Calculated properties

| formula | space group | method | result |
|---|---|---|---|
| Ir1 Ni1 | Pmma, orthorhombic | DFT (r2SCAN) | ρλ product along the least favorable axis 11.2 ×10⁻¹⁶ Ω m² |
| As2 Ca1 Ir1 Rh1 | I-4m2, tetragonal | DFT (r2SCAN) | optical absorption per unit volume of a small spherical particle in water between 400 and 700 nm 19 μm²/μm³; optical absorption per unit volume of a small spherical particle in water between 700 and 1350 nm 7.3 μm²/μm³ |
| La5 Se6 Y1 | C2/m, monoclinic | r2SCAN+rVV10 | elastic constant C44 62.6 GPa; elastic constant C55 62.1 GPa; elastic constant C66 39.6 GPa; elastic constant C15 -32.2 GPa; elastic constant C25 32.5 GPa; elastic constant C35 0.3 GPa |
| Al1 Cu1 Pd1 Zr1 | P-6m2, hexagonal | DFT (r2SCAN) | optical absorption per unit volume of a small spherical particle in water between 400 and 700 nm 13 μm²/μm³; optical absorption per unit volume of a small spherical particle in water between 700 and 1350 nm 7.5 μm²/μm³ |
| Co2 Fe2 Pt3 | Cmmm, orthorhombic | DFT (r2SCAN) | nearest-neighbour Co–Co distance 2.32 Å; dNN(Fe–Co) 2.48 Å; dNN(Co–Pt) 2.63 Å; nearest-neighbour Pt–Pt distance 2.67 Å |
| Ca2 O7 Ta2 | P21, monoclinic | DFT (r2SCAN) | mean Bader basin volume V_Bader of Ca 11.8 Å^3; mean Bader basin volume V_Bader of Ta 9.2 Å^3; mean Bader basin volume V_Bader of O 14.1 Å^3 |
| Co1 Sn2 Y6 | Imm2, orthorhombic | DFT (r2SCAN) | Y 4d projected DOS at the Fermi level (states/eV per Y atom) 0.40; Co 3d projected DOS at the Fermi level (states/eV per Co atom) 0.22; Sn 5s projected DOS at the Fermi level (states/eV per Sn atom) 0.009; Sn 5p projected DOS at the Fermi level (states/eV per Sn atom) 0.23 |
| Al4 Mg1 Pd3 Y2 | P-4m2, tetragonal | DFT (r2SCAN) | Im ε_inter at ħω = 3 eV 7.3; Im ε_inter at ħω = 5 eV 6.2 |
| Rh4 Sb1 Sn1 | Cmcm, orthorhombic | DFT (r2SCAN) | real part of the dielectric function at 633 nm -2.8; optical dielectric constant (imaginary part, 633 nm) 30 |
| Cu2 La1 Lu1 O2 S2 | P4mm, tetragonal | DFT (r2SCAN) | E_hull 50 meV per atom; cohesive energy 5.66 eV atom⁻¹; ρ_calc 7.09 g/cm^3 |
| Ni4 O12 P3 Rb1 | Pnnm, orthorhombic | r2SCAN+U | magnetic moment per atom 0.2 Bohr magnetons per atom |
| Li8P2Se | Immm | DFT (r2SCAN) | E_f -0.9 eV atom⁻¹ |